Simulation summary

r2SCAN-D4//ωB97X-D3(BJ) (ωB97X-V for some structures) predicts that the gas-phase oxidative addition W(CO)5 + SiH2Cl2 → W(SiH2Cl)Cl(CO)5 (remark: the same calculation in ωB97M-V missed its lab check on activation energies) has a ΔH‡(298 K) relative to separated reactants on the singlet surface of -0.7 kJ mol⁻¹.